Simulation summary

| compound | symmetry | theory | mean atomic volume [Å^3/atom] |
|---|---|---|---|
| RuAuZn | P4/nmm | r2SCAN | 15 |
| WRh2 | No. 62 | r2SCAN | 14 |